| Formula | Space group | Case | Method | Remark | ΔE relative to the P3m1 ordered structure (40% unlike pairs) [meV/atom] |
|---|---|---|---|---|---|
| ZrMoSi2C4 | #156 | P3m1 site ordering, fraction of unlike pairs = 30% | mBEEF | doubtful: it includes the strain energy of another functional's geometry | -45.51 |
| Ga4N2PAs | #156 | P3m1 site ordering, fraction of unlike pairs = 10% | GAM | doubtful: it includes the strain energy of another functional's geometry | -17.63 |
| Hf2MoSiC4 | #156 | P3m1 site ordering, fraction of unlike pairs = 20% | RPA@r2SCAN | - | 14.35 |
| Ta2TiSiC4 | #156 | P3m1 site ordering, fraction of unlike pairs = 10% | MACE-MPA-0 (machine-learned potential) | - | 20.86 |
| In4NP2Sb | #156 | P3m1 site ordering, fraction of unlike pairs = 10% | HSE06 | doubtful: it includes the strain energy of another functional's geometry | -12.27 |
| NbMoSi2C4 | #156 | P3m1 site ordering, fraction of unlike pairs = 30% | mBEEF | doubtful: it includes the strain energy of another functional's geometry | -57.85 |